Simulation summary

H/Si0.5Ge0.5(100)-p(2×2) (buckled dimers) at 13.1 H nm⁻², from the clean surface, reaction 1/2 H2(g) → H(surface), 1.23 nm² surface cell
functional: HSE06//r²SCAN+rVV10
remark: r2SCAN+rVV10 missed its lab check on metals; a rebuilt layer, which a real surface needn't reach; one random arrangement of the alloy
mean reaction energy (from zero up to this coverage): -0.43 eV
mean reaction energy (from 9.8 per nm² up to this coverage): 0.03 eV

monolayer-H-terminated 4H-SiC(000-1), one H per surface C atom, after adsorbing 3.1 HCl per nm², reaction HCl(g) → HCl(surface, split or whole), 0.98 nm² surface cell
functional: r²SCAN+rVV10
remark: this method missed its lab check on metals; a rebuilt layer, which a real surface needn't reach; on the hexagonally stacked one of this polytype's two terraces
mean reaction energy (from zero up to this coverage): -0.74 eV
mean reaction energy (from 2.0 per nm² up to this coverage): -1.26 eV